Relaxed structures from a DFT study of these cases:
- an O vacancy with added S near the interface of amorphous SiO2 on amorphous InGaZnO4
- an O vacancy near the interface of amorphous SiO2 on amorphous InGaZnO4

They can include metastable forms and reference structures, such as a clean host or a free molecule. Learned potentials proposed many of the starting structures, and made any amorphous part.

A periodic cell (Ga20In20O149SSi35Zn20, charge +5, net moment 1 μB), relaxed in r2SCAN:
245
Lattice="11 0 0 0 11 0 0 0 26.3236" pbc="T T T"
Si 9.334 10.104 0.096
Zn 0.506 5.69 0.319
O 7.666 10.037 0.276
O 6.616 1.857 0.362
O 1.661 7.327 0.547
O 4.492 10.286 0.457
O 9.825 0.579 0.625
Zn 8.65 2.154 0.551
O 1.854 2.408 0.626
O 4.516 3.689 0.618
Ga 6.187 0.116 0.691
O 1.738 10.264 0.781
In 5.403 5.768 0.912
O 9.633 5.97 0.885
O 6.736 7.411 1.093
O 10.102 9.036 1.066
In 0.742 0.895 1.549
Zn 2.825 3.708 1.832
In 8.738 7.51 1.808
Ga 0.936 8.592 1.765
O 9.04 3.348 2.013
O 1.088 4.775 2.052
Zn 4.411 9.689 2.543
O 6.046 0.093 2.551
Ga 10.652 3.776 2.725
O 4.383 5.676 2.694
O 2.51 8.686 2.866
O 10.887 7.483 2.986
O 0.345 2.096 3.146
O 6.049 3.222 3.057
O 3.33 0.194 3.173
Zn 7.865 2.868 3.419
O 8.306 8.826 3.39
In 4.787 1.653 3.465
Zn 7.642 10.635 3.53
O 3.167 3.041 3.605
Zn 3.61 7.223 3.551
Zn 0.912 5.999 3.665
O 0.326 10.175 3.656
Ga 5.641 4.853 3.786
O 7.166 5.945 3.78
O 5.08 8.489 4.048
O 8.541 1.219 4.248
Ga 2.16 10.174 4.158
O 10.409 4.746 4.366
Zn 6.869 7.805 4.393
In 10.05 8.508 4.625
In 10.672 0.896 4.726
O 2.392 6.375 4.86
Ga 2.684 2.299 5.218
In 8.536 5.443 5.346
O 7.439 3.674 5.432
O 6.938 10.227 5.445
O 1.719 0.733 5.472
O 4.899 4.862 5.485
O 4.459 1.775 5.589
O 2.681 9.244 5.69
O 8.408 7.496 5.815
Zn 4.836 9.082 5.888
O 9.508 10.206 5.877
Zn 0.104 4.04 6.141
Ga 3.203 5.219 6.108
O 0.171 7.389 6.072
O 10.319 2.269 6.249
In 8.227 1.97 6.316
O 2.064 3.745 6.309
Ga 1.953 7.728 6.428
S 8.064 10.386 6.512
Ga 5.854 3.908 6.76
O 5.962 7.873 7.01
O 9.681 5.046 7.162
O 4.455 10.326 7.321
Ga 4.832 1.149 7.354
O 6.358 2.192 7.384
O 3.119 6.591 7.359
In 2.244 10.693 7.474
Ga 10.343 6.738 7.613
Ga 7.665 8.276 7.606
O 6.841 5.143 7.766
O 3.131 1.578 7.994
O 4.292 4.244 8.014
Zn 5.141 6.521 8.134
O 1.549 8.726 8.127
O 0.376 0.193 8.194
Zn 10.709 1.92 8.222
O 8.735 2.361 8.429
O 9.37 8.086 8.375
Ga 2.703 3.272 8.515
Ga 8.079 4.158 8.713
Zn 10.697 9.499 8.676
O 0.846 3.401 8.853
O 0.548 6.257 8.925
O 5.589 0.693 9.328
O 7.096 9.068 9.286
In 5.06 9.601 9.263
Ga 7.248 1.507 9.429
In 2.314 7.294 9.523
O 4.421 7.694 9.577
Ga 10.926 4.735 9.76
Zn 5.142 4.249 9.933
O 6.889 3.27 10.01
O 9.076 5.011 9.977
O 3.186 10.43 10.038
O 3.47 3.111 10.316
O 3.277 5.76 10.624
O 10.342 10.033 10.568
O 6.141 5.886 10.654
O 8.211 0.682 10.83
In 3.98 1.173 10.802
In 8.4 9.253 10.875
Zn 1.438 10.163 10.922
Ga 7.871 5.713 11.325
O 0.609 4.966 11.429
Ga 4.665 6.737 11.405
O 1.555 8.233 11.406
Ga 10.21 0.761 11.508
O 9.859 2.619 11.55
Zn 2.522 4.275 11.563
O 1.088 0.92 11.728
O 8.897 7.198 11.7
O 5.754 1.792 12.037
In 7.776 2.601 12.002
O 4.585 8.352 12.325
In 0.148 6.846 12.384
O 7.471 4.54 12.703
O 7.441 9.326 12.725
Zn 10.882 3.766 12.801
O 3.598 0.844 12.932
O 4.36 5.504 13.111
O 9.817 10.848 13.172
In 2.671 8.599 13.302
O 2.216 3.98 13.45
Si 5.103 1.279 13.471
O 10.178 5.408 13.644
O 1.991 6.647 13.615
Zn 8.455 7.804 13.618
Zn 7.852 0.007 13.687
O 10.361 8.281 13.683
Ga 5.695 9.043 13.686
In 1.702 1.311 13.77
O 1.271 10.101 13.928
O 5.883 10.923 13.933
O 8.196 1.9 14.009
Si 2.936 5.361 13.998
In 5.86 4.318 14.078
Si 10.674 9.804 14.107
O 10.861 2.418 14.167
O 5.141 2.486 14.499
O 6.689 7.697 14.545
O 4.05 9.025 14.806
Si 9.424 2.393 14.987
Si 9.755 5.342 15.214
O 9.069 3.896 15.458
O 3.392 5.45 15.534
O 8.676 6.546 15.505
O 10.08 9.949 15.6
O 2.251 1.708 15.713
O 6.354 5.273 15.725
Si 7.044 6.689 15.807
O 0.071 5.512 16.109
O 9.616 1.43 16.249
Si 3.993 9.527 16.374
O 5.256 10.494 16.519
O 7.775 10.649 16.647
O 2.625 10.316 16.705
Si 9.368 10.894 16.706
O 4.37 3.584 17.008
Si 2.418 0.885 17.111
Si 3.579 4.976 17.088
O 6.657 7.373 17.204
O 4.166 8.296 17.365
Si 6.423 0.069 17.456
O 6.236 1.674 17.54
Si 0.552 5.382 17.647
O 2.079 4.839 17.69
O 1.1 1.107 17.992
O 3.673 1.352 18.017
Si 4.883 2.443 18.01
O 4.506 5.917 18.035
Si 5.267 7.338 18.065
O 9.966 10.617 18.163
O 0.479 6.872 18.281
O 10.542 4.389 18.431
O 6.39 10.421 18.934
Si 10.893 0.672 18.979
O 9.961 1.946 19.297
O 5.185 3.076 19.461
O 5.719 7.912 19.516
Si 10.262 3.468 19.732
O 2.475 7.888 19.71
Si 0.964 7.294 19.756
Si 5.745 9.46 20.061
O 0.5 0.011 20.303
O 3.024 4.238 20.414
O 0.01 8.419 20.421
O 4.186 9.794 20.359
O 8.997 4.026 20.599
O 0.59 3.41 20.654
Si 4.57 3.895 20.693
O 0.972 5.973 20.684
Si 3.192 8.663 20.943
O 5.309 5.323 20.959
Si 1.611 4.559 21.105
Si 0.536 9.712 21.257
O 6.51 9.629 21.467
O 2.037 9.411 21.793
O 3.951 7.554 21.866
O 4.707 3.002 22.038
Si 8.669 3.932 22.173
Si 4.972 6.343 22.167
O 7.313 3.122 22.498
O 10.632 9.999 22.546
O 6.374 6.988 22.642
O 1.812 4.613 22.707
O 5.892 0.859 22.817
O 9.97 3.29 22.898
O 8.531 5.42 22.871
O 8.82 8.117 22.867
Si 6.574 10.405 22.892
Si 5.908 2.453 22.958
Si 7.872 6.862 23.196
O 8.153 10.67 23.165
Si 9.327 9.592 23.35
O 4.314 5.445 23.383
Si 2.849 4.94 23.877
O 5.918 9.602 24.142
Si 10.45 3.284 24.434
O 5.588 2.843 24.511
O 0.617 2.175 24.661
O 2.866 3.572 24.781
O 2.307 6.219 24.754
O 7.715 6.855 24.835
O 9.704 9.638 24.935
O 10.825 4.758 25.049
O 2.817 9.002 25.144
O 2.861 0.791 25.202
O 9.037 3.025 25.248
Si 2.097 2.256 25.332
In 8.671 5.128 25.62
In 6.294 8.283 25.58
Si 2.803 7.456 25.676
Si 2.991 10.376 25.999
Si 5.795 3.173 26.062
O 4.374 7.194 26.085
O 6.775 4.483 26.269

A periodic cell (Ga20In20O149SSi35Zn20, charge +6), relaxed in r2SCAN:
245
Lattice="11 0 0 0 11 0 0 0 26.3236" pbc="T T T"
O 6.859 4.45 0.001
Si 9.382 10.082 0.081
Zn 0.581 5.653 0.212
O 7.724 10.043 0.308
O 6.656 1.824 0.4
Zn 8.709 2.079 0.404
O 9.918 0.561 0.535
O 4.511 10.263 0.468
O 1.935 2.378 0.57
O 4.581 3.682 0.636
O 1.729 7.288 0.564
Ga 6.217 0.073 0.713
O 1.774 10.207 0.735
O 9.716 5.964 0.81
In 5.517 5.754 0.983
O 6.804 7.438 1.115
O 10.159 9.054 1.094
In 0.828 0.874 1.465
Ga 0.958 8.548 1.731
Zn 2.888 3.701 1.78
In 8.826 7.489 1.772
O 9.117 3.29 1.877
O 1.14 4.735 1.959
Zn 4.318 9.69 2.523
O 6.006 0.039 2.584
Ga 10.727 3.7 2.611
O 4.452 5.661 2.744
O 2.474 8.693 2.89
O 10.842 7.483 2.988
O 0.37 2.017 3.08
Zn 7.873 2.668 3.123
O 6.072 3.131 3.097
O 3.224 0.195 3.153
In 4.729 1.617 3.428
O 8.294 8.81 3.394
O 7.232 5.829 3.544
Zn 0.91 5.981 3.53
Zn 3.594 7.209 3.527
O 3.167 3.074 3.598
Zn 7.566 10.574 3.626
Ga 5.697 4.766 3.83
O 0.249 10.131 3.888
Zn 6.81 7.667 4.105
O 5.069 8.469 4.081
O 8.526 1.182 4.207
Ga 2.119 10.178 4.235
O 10.507 4.656 4.255
In 10.675 0.945 4.739
In 9.983 8.545 4.652
O 2.305 6.413 4.785
In 8.681 5.349 5.082
Ga 2.703 2.321 5.222
O 1.718 0.78 5.507
O 4.466 1.767 5.531
O 7.33 3.836 5.488
O 4.916 4.992 5.523
O 8.158 7.294 5.666
O 2.671 9.227 5.721
O 6.93 10.1 5.684
Zn 4.843 9.062 5.917
Ga 3.158 5.314 5.984
Zn 0.184 4.078 6.144
O 0.053 7.459 6.097
O 10.279 2.352 6.189
O 9.327 10.063 6.197
In 8.175 2.139 6.252
O 2.134 3.791 6.324
Ga 1.828 7.803 6.481
S 7.987 10.679 6.6
Ga 5.897 4.127 6.859
O 9.744 5.077 7.014
O 4.371 10.425 7.216
Ga 4.809 1.242 7.302
O 2.958 6.587 7.332
O 6.288 2.347 7.419
Ga 7.502 7.294 7.419
O 5.799 7.964 7.46
Ga 10.295 6.731 7.65
In 2.165 10.771 7.593
O 7.029 5.353 7.842
O 3.138 1.714 7.981
O 7.691 10.392 8.036
O 0.225 0.227 8.084
O 1.395 8.762 8.147
Zn 10.687 1.996 8.19
O 4.396 4.451 8.151
Zn 4.729 6.492 8.341
O 9.032 7.902 8.303
O 8.712 2.37 8.403
Ga 2.721 3.41 8.523
Zn 10.361 9.566 8.57
O 0.833 3.489 8.834
Ga 8.05 4.1 8.854
O 0.454 6.335 9.007
In 4.925 9.616 9.066
O 5.54 0.604 9.316
Ga 7.265 1.347 9.37
In 2.151 7.438 9.656
O 4.296 7.832 9.723
Ga 10.89 4.775 9.812
O 3.005 10.507 9.829
O 6.866 3.159 10.006
O 9.035 5.085 10.021
Zn 5.182 4.177 10.1
O 3.451 3.179 10.327
O 10.356 10.104 10.472
In 3.866 1.179 10.74
O 3.154 5.875 10.686
O 6.05 5.894 10.691
O 8.117 0.551 10.84
Zn 1.365 10.225 10.927
O 9.708 2.65 11.416
Ga 7.797 5.765 11.389
Ga 10.293 0.903 11.461
O 0.568 4.989 11.481
Ga 4.59 6.741 11.527
O 1.515 8.325 11.523
Zn 2.47 4.311 11.6
In 8.653 9.524 11.571
O 1.129 1.044 11.675
O 8.672 7.326 11.822
O 5.679 1.715 11.976
In 7.689 2.445 12.044
O 4.588 8.38 12.411
In 0.243 6.832 12.526
Zn 10.632 3.793 12.745
O 7.44 4.459 12.664
O 3.497 0.882 12.842
O 9.845 10.808 12.984
O 4.385 5.514 13.128
O 7.516 9.411 13.313
Si 4.993 1.274 13.417
In 2.677 8.681 13.396
O 2.267 3.987 13.492
O 10.089 5.476 13.661
O 2.05 6.671 13.687
O 10.36 8.329 13.666
In 1.717 1.496 13.825
Zn 8.451 7.697 13.839
Ga 5.668 8.961 13.845
O 1.278 10.185 13.908
Si 2.979 5.358 14.047
Si 10.69 9.872 14.043
O 5.644 10.905 13.985
O 8.177 1.832 14.086
O 10.794 2.416 14.088
In 5.884 4.326 14.116
O 5.115 2.499 14.414
Zn 7.535 0.053 14.46
O 6.536 7.418 14.546
O 4.041 8.905 14.937
Si 9.435 2.402 14.997
Si 9.748 5.351 15.253
O 9.07 3.905 15.453
O 10.062 10.062 15.518
O 3.487 5.432 15.567
O 8.655 6.548 15.582
O 2.338 1.668 15.718
O 6.451 5.079 15.851
Si 6.995 6.56 15.876
O 0.088 5.533 16.101
O 9.643 1.497 16.301
Si 3.978 9.468 16.487
O 7.785 10.717 16.542
O 5.307 10.371 16.577
Si 9.417 10.953 16.704
O 2.627 10.272 16.77
O 4.369 3.526 17.045
Si 2.426 0.875 17.101
Si 3.608 4.93 17.124
O 6.625 7.323 17.229
Si 6.437 0.026 17.498
O 4.153 8.259 17.504
O 6.229 1.617 17.569
Si 0.572 5.384 17.646
O 2.091 4.829 17.68
O 1.093 1.072 17.982
O 3.674 1.29 18.069
Si 4.865 2.38 18.051
O 4.528 5.856 18.093
Si 5.269 7.285 18.143
O 9.94 10.615 18.163
O 0.508 6.869 18.288
O 10.551 4.386 18.402
O 6.525 10.338 18.948
Si 10.91 0.666 18.982
O 9.967 1.939 19.293
O 5.213 3.023 19.491
O 5.787 7.856 19.575
Si 10.281 3.462 19.705
O 2.509 7.883 19.717
Si 1 7.287 19.765
Si 5.821 9.415 20.087
O 0.471 0.001 20.322
O 4.261 9.774 20.34
O 3.058 4.208 20.424
O 0.048 8.404 20.442
O 0.615 3.407 20.62
O 9.02 4.044 20.567
Si 4.602 3.864 20.707
O 1.016 5.962 20.686
Si 3.236 8.67 20.933
O 5.338 5.299 20.957
Si 1.64 4.54 21.096
Si 0.571 9.707 21.266
O 6.561 9.611 21.502
O 2.09 9.441 21.773
O 3.986 7.556 21.863
O 4.742 2.994 22.071
Si 8.705 3.912 22.136
Si 5 6.336 22.148
O 7.358 3.092 22.467
O 6.405 6.971 22.633
O 10.691 9.953 22.586
O 1.838 4.592 22.706
O 5.942 0.845 22.848
O 10.025 3.26 22.823
O 8.852 8.077 22.85
O 8.56 5.381 22.885
Si 6.623 10.393 22.922
Si 5.96 2.441 22.964
Si 7.9 6.83 23.183
O 8.206 10.636 23.203
O 4.343 5.447 23.374
Si 9.37 9.539 23.353
Si 2.899 4.895 23.859
O 5.953 9.607 24.182
Si 10.502 3.249 24.355
O 5.683 2.845 24.528
O 0.668 2.143 24.614
O 2.95 3.507 24.731
O 2.36 6.132 24.813
O 7.737 6.82 24.827
O 9.722 9.525 24.949
O 10.867 4.717 24.983
O 9.07 2.999 25.146
O 2.892 8.93 25.13
O 2.895 0.729 25.153
Si 2.155 2.208 25.27
In 8.727 5.093 25.569
In 6.334 8.242 25.569
Si 2.879 7.394 25.694
Si 3.034 10.322 25.958
Si 5.859 3.16 26.082
O 4.445 7.142 26.124

A periodic cell (Ga20In20O149SSi35Zn20, charge +6), relaxed in r2SCAN:
245
Lattice="11 0 0 0 11 0 0 0 26.3236" pbc="T T T"
Zn 9.487 1.945 0.097
Zn 0.47 5.729 0.332
Si 9.436 10.081 0.258
Ga 6.055 10.962 0.349
O 6.775 4.383 0.436
O 4.294 10.234 0.351
O 6.281 1.827 0.482
O 1.798 2.357 0.539
O 4.393 3.86 0.625
O 1.683 7.279 0.642
O 10.273 0.418 0.689
O 1.668 10.079 0.738
O 7.861 10.387 0.74
O 6.731 7.486 0.903
In 5.38 5.869 1.1
O 9.637 5.917 1.113
O 10.082 8.876 1.123
O 9.178 3.291 1.484
Zn 2.736 3.738 1.724
In 1.163 0.818 1.79
Ga 0.902 8.534 1.847
In 8.621 7.465 1.897
O 1.071 4.788 2.041
Zn 7.571 2.591 2.183
Zn 4.152 9.699 2.423
O 5.766 10.976 2.373
Ga 10.571 3.803 2.576
O 4.507 5.683 2.907
Zn 7.63 10.594 2.867
O 2.923 0.252 2.998
O 2.466 8.675 2.985
O 0.275 2.171 3.09
O 10.869 7.467 3.115
In 4.664 1.555 3.288
O 3.155 2.98 3.447
O 8.22 8.866 3.428
O 6.215 3.029 3.46
O 8.397 1.244 3.648
O 7.214 6.073 3.622
Zn 0.902 5.959 3.694
Zn 3.605 7.208 3.708
O 0.179 10.168 3.673
Ga 5.801 4.819 3.987
O 5.016 8.579 4.092
O 10.31 4.704 4.271
Ga 1.981 10.239 4.285
Zn 6.786 7.882 4.468
In 10.415 0.993 4.564
In 10.006 8.585 4.667
O 2.308 6.395 4.948
Ga 2.54 2.268 5.059
In 8.62 5.613 5.174
In 7.545 2.192 5.341
O 1.421 0.834 5.361
O 4.221 1.41 5.36
O 4.731 4.861 5.512
O 7.203 4.209 5.636
O 7.082 0 5.831
O 8.394 7.599 5.792
O 2.539 9.324 5.798
Zn 4.688 9.168 5.864
O 9.453 10.399 5.933
O 9.716 2.325 6.107
O 1.83 3.722 6.068
Zn 10.889 3.915 6.053
Ga 3.046 5.159 6.225
O 0.071 7.354 6.152
Ga 1.861 7.729 6.466
S 8.154 10.467 6.729
O 6.032 7.949 6.831
Ga 5.65 4.051 6.893
O 6.193 2.286 7.027
Ga 4.766 1.135 7.171
O 9.435 5.073 7.198
O 3.11 6.66 7.378
O 4.47 10.294 7.363
Ga 7.665 8.318 7.628
Ga 10.347 6.68 7.744
O 8.422 0.495 7.821
O 3.064 1.554 7.822
Zn 10.609 1.765 7.779
In 2.289 10.597 7.75
O 3.901 4.209 7.884
Zn 5.041 6.84 8.019
O 0.355 0.144 8.125
O 6.373 5.175 8.194
O 1.481 8.64 8.227
O 9.345 8.054 8.426
Ga 2.507 3.116 8.545
Ga 8.079 4.462 8.528
O 0.629 3.246 8.687
Zn 10.691 9.481 8.74
O 0.605 6.047 8.909
O 5.545 0.771 9.258
Ga 7.336 1.111 9.337
O 7.113 9.146 9.29
O 7.712 2.897 9.421
In 5.069 9.673 9.359
In 2.314 7.22 9.593
O 4.401 7.771 9.594
Zn 4.848 4.69 9.738
Ga 10.875 4.541 9.834
O 9.075 5.148 9.916
O 3.153 10.522 9.965
O 3.375 3.131 10.251
O 10.468 10.039 10.597
O 3.42 5.758 10.706
O 8.243 0.54 10.845
In 3.989 1.249 10.837
O 6.172 5.931 10.782
In 8.486 9.268 10.924
Zn 1.537 10.102 11.075
O 10.024 2.622 11.323
Ga 7.939 5.791 11.335
O 0.699 4.942 11.411
Ga 10.438 0.794 11.505
O 1.672 8.189 11.463
Zn 2.579 4.263 11.646
Ga 4.75 6.751 11.641
O 8.976 7.247 11.734
O 1.294 0.911 11.794
In 7.942 2.568 11.764
O 5.864 1.871 11.935
In 0.277 6.823 12.44
O 4.649 8.422 12.433
O 7.634 4.462 12.571
Zn 10.886 3.753 12.782
O 7.523 9.324 12.768
O 3.74 0.932 12.933
O 9.953 10.865 13.111
O 4.547 5.581 13.224
Si 5.264 1.37 13.423
O 2.436 3.998 13.525
In 2.766 8.62 13.508
Zn 7.984 0.063 13.587
O 10.249 5.426 13.638
O 2.141 6.643 13.658
Zn 8.572 7.855 13.701
O 10.488 8.296 13.675
Ga 5.809 9.123 13.793
O 6.021 0.012 13.915
In 1.868 1.393 13.914
O 8.336 1.952 13.857
O 1.358 10.125 14.022
O 10.968 2.404 14.123
In 6.144 4.343 14.073
Si 3.114 5.38 14.093
Si 10.749 9.829 14.105
O 5.321 2.57 14.45
O 6.839 7.83 14.705
Si 9.53 2.387 14.918
O 4.199 9.128 14.932
Si 9.864 5.338 15.223
O 9.163 3.89 15.417
O 9.958 9.932 15.51
O 3.521 5.541 15.632
O 8.801 6.551 15.553
O 6.452 5.357 15.731
O 2.433 1.726 15.802
Si 7.179 6.747 15.91
O 0.211 5.499 16.08
O 9.649 1.407 16.177
Si 4.156 9.616 16.52
O 5.423 10.579 16.678
Si 9.457 10.894 16.727
O 2.778 10.357 16.868
O 7.899 10.661 16.99
O 4.528 3.663 17.088
Si 2.582 0.96 17.199
Si 3.724 5.047 17.178
O 6.828 7.345 17.363
O 4.362 8.359 17.478
Si 0.659 5.366 17.633
Si 6.534 0.152 17.695
O 6.391 1.764 17.742
O 2.209 4.912 17.759
O 10.294 10.553 18.043
O 3.835 1.424 18.131
Si 5.006 2.529 18.122
O 1.318 1.172 18.172
O 4.628 5.981 18.166
Si 5.426 7.389 18.207
O 10.66 4.303 18.33
O 0.462 6.828 18.313
Si 0.051 0.636 18.98
O 10.019 1.859 19.208
O 6.402 10.548 19.207
O 5.245 3.223 19.571
Si 10.317 3.383 19.609
O 5.831 7.997 19.679
Si 0.908 7.263 19.794
O 2.425 7.854 19.771
Si 5.706 9.538 20.25
O 8.985 3.929 20.377
O 4.115 9.796 20.39
O 0.425 10.986 20.403
O 10.952 8.386 20.469
O 0.611 3.371 20.6
O 3.052 4.355 20.572
O 0.899 5.953 20.744
Si 4.601 3.995 20.802
Si 3.121 8.674 20.978
Si 1.559 4.544 21.139
O 5.363 5.418 21.143
Si 0.469 9.674 21.318
O 6.253 9.728 21.797
Si 8.61 4.062 21.923
O 1.975 9.395 21.851
O 3.901 7.618 21.954
O 4.731 3.074 22.14
O 8.308 5.63 22.259
Si 4.865 6.4 22.314
O 7.348 3.187 22.433
O 10.606 9.879 22.663
O 9.95 3.661 22.754
O 1.665 4.552 22.769
O 8.594 8.191 23.031
Si 5.966 2.633 23.066
O 6.178 7.09 23.079
Si 6.591 10.586 23.129
O 8.193 10.794 23.147
O 5.905 1.029 23.199
Si 7.827 6.795 23.201
O 4.15 5.465 23.448
Si 9.256 9.621 23.439
Si 2.739 4.827 23.918
Si 10.376 3.425 24.266
O 0.48 2.25 24.55
O 5.755 3.222 24.585
O 6.193 9.905 24.645
O 2.856 3.394 24.702
O 7.807 6.47 24.808
O 2.178 6.022 24.913
O 8.94 2.967 24.996
O 2.713 8.834 25.04
O 9.515 9.662 25.045
O 2.595 0.635 25.085
O 10.686 4.769 25.139
Si 1.961 2.152 25.242
In 6.176 7.927 25.249
Si 2.733 7.336 25.696
Si 2.82 10.228 25.889
In 8.637 4.904 25.969
O 4.328 7.084 26.035
Si 5.702 3.248 26.182

A periodic cell (Ga20In20O149SSi35Zn20, charge +6), relaxed in r2SCAN:
245
Lattice="11 0 0 0 11 0 0 0 26.3236" pbc="T T T"
Si 9.389 10.099 0.08
Zn 0.57 5.64 0.227
O 7.728 10.034 0.292
O 6.656 1.823 0.397
Zn 8.699 2.111 0.484
O 1.728 7.276 0.546
O 4.528 10.247 0.464
O 9.906 0.571 0.578
O 1.941 2.362 0.592
O 4.585 3.68 0.631
Ga 6.232 0.074 0.72
O 1.781 10.21 0.736
O 9.698 5.952 0.794
In 5.51 5.744 0.956
O 6.781 7.438 1.125
O 10.167 9.052 1.074
In 0.826 0.864 1.502
In 8.82 7.497 1.726
Ga 0.975 8.55 1.704
Zn 2.892 3.696 1.785
O 9.088 3.288 1.973
O 1.129 4.717 1.969
Zn 4.346 9.678 2.517
O 6.03 0.031 2.584
Ga 10.721 3.689 2.651
O 4.418 5.653 2.709
O 10.875 7.464 2.945
O 2.488 8.69 2.872
O 3.251 0.189 3.144
O 0.365 2.009 3.119
O 6.06 3.134 3.09
Zn 7.87 2.724 3.283
In 4.749 1.605 3.437
O 8.3 8.795 3.362
Zn 0.926 5.966 3.532
Zn 3.585 7.201 3.514
O 3.181 3.072 3.601
O 7.205 5.797 3.559
Zn 7.59 10.582 3.652
Ga 5.648 4.765 3.801
O 0.277 10.15 3.822
Zn 6.811 7.649 4.048
O 5.066 8.445 4.066
Ga 2.132 10.176 4.207
O 8.498 1.197 4.328
O 10.514 4.669 4.283
In 10.034 8.525 4.575
In 10.661 0.917 4.773
O 2.312 6.408 4.796
In 8.664 5.33 5.101
Ga 2.707 2.322 5.218
O 1.729 0.775 5.499
O 4.471 1.767 5.54
O 7.373 3.767 5.5
O 4.918 4.985 5.514
O 6.838 10.252 5.572
O 8.155 7.285 5.656
O 2.669 9.231 5.705
Zn 4.841 9.081 5.886
O 9.273 10.069 5.934
Ga 3.164 5.306 5.999
O 0.06 7.485 6.095
O 10.279 2.335 6.215
Zn 0.169 4.064 6.163
In 8.176 2.04 6.333
O 2.135 3.782 6.336
Ga 1.842 7.801 6.469
S 7.899 9.945 6.636
Ga 5.919 4.125 6.835
O 9.742 5.095 7.032
O 4.363 10.418 7.218
Ga 4.838 1.229 7.3
O 2.963 6.592 7.334
O 6.289 2.371 7.442
Ga 7.515 7.324 7.414
O 7.925 0.191 7.537
O 5.8 7.988 7.47
In 2.172 10.789 7.55
Ga 10.307 6.746 7.644
O 7.021 5.387 7.823
O 0.219 0.215 8.021
O 3.167 1.705 8.001
O 4.4 4.462 8.135
Zn 10.689 1.99 8.204
O 1.427 8.767 8.154
Zn 4.744 6.499 8.324
O 9.059 7.921 8.329
O 8.753 2.485 8.433
Ga 2.733 3.408 8.515
Zn 10.497 9.537 8.626
O 0.847 3.483 8.848
Ga 8.057 4.172 8.851
O 0.466 6.332 9
In 4.866 9.613 9.088
O 5.605 0.564 9.287
Ga 7.296 1.41 9.325
In 2.157 7.416 9.664
O 4.289 7.813 9.728
Ga 10.892 4.774 9.813
O 3.019 10.524 9.86
O 6.866 3.198 10.004
O 9.043 5.131 10.036
Zn 5.182 4.216 10.083
O 3.471 3.187 10.322
O 10.395 10.107 10.492
In 3.919 1.196 10.722
O 3.167 5.861 10.695
O 6.066 5.921 10.702
O 8.164 0.571 10.78
Zn 1.4 10.245 10.992
O 9.715 2.676 11.425
Ga 7.81 5.789 11.405
Ga 10.293 0.925 11.456
O 0.57 5.001 11.483
Ga 4.593 6.742 11.537
O 1.522 8.323 11.524
Zn 2.465 4.299 11.593
In 8.666 9.545 11.567
O 1.124 1.074 11.684
O 8.7 7.347 11.835
O 5.711 1.682 11.968
In 7.695 2.465 12.025
O 4.581 8.385 12.415
In 0.224 6.847 12.52
O 7.448 4.475 12.668
O 3.505 0.91 12.823
Zn 10.638 3.81 12.758
O 9.845 10.824 12.979
O 4.383 5.517 13.136
O 7.508 9.435 13.295
Si 4.998 1.277 13.41
In 2.67 8.665 13.409
O 2.267 3.975 13.488
O 10.089 5.491 13.67
O 2.038 6.658 13.684
O 10.367 8.348 13.682
In 1.729 1.533 13.816
Ga 5.661 8.974 13.846
Zn 8.457 7.732 13.851
O 1.286 10.198 13.884
Si 2.973 5.351 14.046
Si 10.698 9.895 14.04
O 5.63 10.91 14.004
O 8.174 1.843 14.072
O 10.791 2.431 14.103
In 5.896 4.339 14.116
O 5.126 2.513 14.391
Zn 7.529 0.068 14.456
O 6.545 7.444 14.547
O 4.034 8.899 14.943
Si 9.421 2.416 14.995
Si 9.738 5.361 15.26
O 9.046 3.92 15.444
O 10.08 10.099 15.515
O 3.472 5.424 15.567
O 8.652 6.564 15.59
O 2.349 1.67 15.711
O 6.441 5.102 15.852
Si 6.992 6.58 15.878
O 0.075 5.522 16.116
O 9.61 1.52 16.308
Si 3.966 9.464 16.493
O 7.781 10.709 16.534
O 5.301 10.357 16.583
Si 9.411 10.97 16.702
O 2.617 10.275 16.77
O 4.374 3.521 17.038
Si 2.421 0.88 17.096
Si 3.602 4.918 17.122
O 6.608 7.339 17.229
Si 6.435 0.015 17.496
O 4.13 8.254 17.51
O 6.225 1.606 17.563
O 2.086 4.806 17.679
Si 0.57 5.371 17.658
O 1.08 1.088 17.965
Si 4.865 2.374 18.047
O 3.667 1.29 18.069
O 4.52 5.849 18.089
Si 5.253 7.283 18.144
O 9.933 10.627 18.16
O 0.523 6.857 18.295
O 10.548 4.381 18.424
O 6.524 10.328 18.945
Si 10.911 0.669 18.978
O 9.965 1.935 19.314
O 5.218 3.019 19.484
O 5.774 7.847 19.575
Si 10.28 3.457 19.728
O 2.52 7.863 19.736
Si 1.01 7.273 19.774
Si 5.82 9.406 20.087
O 0.496 10.988 20.3
O 3.056 4.193 20.407
O 0.056 8.394 20.443
O 4.262 9.767 20.353
O 0.615 3.392 20.639
O 9.028 4.047 20.601
Si 4.6 3.857 20.7
O 1.016 5.947 20.693
Si 3.242 8.66 20.95
O 5.328 5.295 20.952
Si 1.646 4.526 21.098
Si 0.577 9.703 21.258
O 6.572 9.6 21.495
O 2.091 9.432 21.781
O 3.995 7.551 21.884
O 4.738 2.987 22.064
Si 8.709 3.905 22.169
Si 5.009 6.325 22.153
O 7.352 3.099 22.486
O 6.425 6.953 22.616
O 10.684 9.967 22.564
O 1.861 4.572 22.703
O 5.941 0.838 22.827
O 10.016 3.236 22.858
O 8.572 5.372 22.942
O 8.868 8.077 22.866
Si 6.621 10.386 22.913
Si 5.952 2.432 22.962
Si 7.906 6.837 23.2
O 8.2 10.634 23.201
O 4.362 5.431 23.381
Si 9.376 9.552 23.351
Si 2.91 4.888 23.862
O 5.942 9.597 24.163
Si 10.509 3.227 24.387
O 5.664 2.822 24.526
O 0.677 2.124 24.635
O 2.945 3.511 24.753
O 2.362 6.141 24.784
O 7.727 6.842 24.84
O 9.749 9.572 24.942
O 10.882 4.703 24.99
O 2.891 8.934 25.128
O 2.918 0.732 25.165
O 9.088 2.982 25.198
Si 2.163 2.203 25.291
In 8.725 5.09 25.535
In 6.315 8.259 25.579
Si 2.876 7.392 25.676
Si 3.045 10.321 25.962
Si 5.859 3.151 26.075
O 4.441 7.139 26.108
O 6.857 4.447 26.295
